{"formula": "LiCd2InSe4", "sg": "I-42m", "case": "-3% biaxial strain in the (001) plane", "xc": "PET-OMat-S (machine-learned potential)", "energy relative to the unstrained cell [meV/atom]": 6.614, "mean in-plane stress, positive in tension [GPa]": -1.262}
{"formula": "La3Ru2Ge3", "sg": "C2/m", "case": "-1% biaxial strain in the (010) plane", "xc": "PET-OMAD-S (machine-learned potential)", "energy relative to the unstrained cell [meV/atom]": 2.054, "mean in-plane stress, positive in tension [GPa]": -1.463}
{"formula": "TaCo2Ni", "sg": "I-4m2", "case": "+3% shear strain between [100] and [001]", "xc": "EAM (force field)", "energy relative to the unstrained cell [meV/atom]": 3.419, "shear stress [GPa]": 2.999}
{"formula": "CaCuAsF", "sg": "P4/nmm", "case": "+1% uniaxial strain along [100]", "xc": "PET-OMat-S (machine-learned potential)", "energy relative to the unstrained cell [meV/atom]": 0.113, "uniaxial stress, positive in tension [GPa]": 0.301}
{"formula": "Ni3AuSn2Sb", "sg": "Cm", "case": "+3% biaxial strain in the (001) plane", "xc": "MACE-MPA-0 (machine-learned potential)", "energy relative to the unstrained cell [meV/atom]": 11.82, "mean in-plane stress, positive in tension [GPa]": 3.469}
{"formula": "BaAuSn3", "sg": "I4mm", "case": "-2% biaxial strain in the (001) plane", "xc": "MACE-MPA-0 (machine-learned potential)", "energy relative to the unstrained cell [meV/atom]": 3.229, "mean in-plane stress, positive in tension [GPa]": -0.884}
{"formula": "Fe14AlSn", "sg": "Cmmm", "case": "-2% biaxial strain in the (010) plane", "xc": "CHGNet 0.3.0 (machine-learned potential)", "energy relative to the unstrained cell [meV/atom]": 7.154, "mean in-plane stress, positive in tension [GPa]": -4.759}
{"formula": "Cd3HgS2Se2", "sg": "R3m", "case": "+1.6% biaxial strain in the (11-20) plane, other dimensions held", "xc": "r²SCAN", "energy relative to the unstrained cell [meV/atom]": 4.677, "mean in-plane stress, positive in tension [GPa]": 1.866}
{"formula": "In2O3", "sg": "Cmc21", "case": "-1.5% biaxial strain in the (001) plane", "xc": "r²SCAN", "energy relative to the unstrained cell [meV/atom]": 2.677, "mean in-plane stress, positive in tension [GPa]": -1.462}
{"formula": "Ca2CrO4", "sg": "I4/mmm", "case": "+4.5% shear strain between [110] and [001]", "xc": "SevenNet-l3i5 (machine-learned potential)", "energy relative to the unstrained cell [meV/atom]": 4.693, "shear stress [GPa]": 2.764}
{"formula": "Nb2Co2SiGe", "sg": "P-4m2", "case": "+2.4% uniaxial strain along [001], other dimensions held", "xc": "MS-PBEl", "energy relative to the unstrained cell [meV/atom]": 8.672, "uniaxial stress, positive in tension [GPa]": 7.801}
{"formula": "C18H12F4", "sg": "P-1", "case": "-2% uniaxial strain along [010]", "xc": "r2SCAN+D3(BJ)", "energy relative to the unstrained cell [meV/atom]": -0.093, "uniaxial stress, positive in tension [GPa]": -0.021}
{"formula": "Co3Pd5", "sg": "P4/mmm", "case": "+3% biaxial strain in the (001) plane, other dimensions held", "xc": "LDA", "energy relative to the unstrained cell [meV/atom]": 33.39, "mean in-plane stress, positive in tension [GPa]": 12.61}
{"formula": "Sr", "sg": "Im-3m", "case": "+1.5% biaxial strain in the (111) plane", "xc": "PET-OMAD-S (machine-learned potential)", "energy relative to the unstrained cell [meV/atom]": 2.444, "mean in-plane stress, positive in tension [GPa]": 0.498}
{"formula": "Zr5TaRu8Ga2", "sg": "P2/m", "case": "+0.8% biaxial strain in the (100) plane", "xc": "SevenNet-l3i5 (machine-learned potential)", "energy relative to the unstrained cell [meV/atom]": 1.103, "mean in-plane stress, positive in tension [GPa]": 1.464}
{"formula": "Ir3AgCu4", "sg": "Cm", "case": "+1% biaxial strain in the (001) plane, other dimensions held", "xc": "PET-OMAD-S (machine-learned potential)", "energy relative to the unstrained cell [meV/atom]": 3.885, "mean in-plane stress, positive in tension [GPa]": 4.566}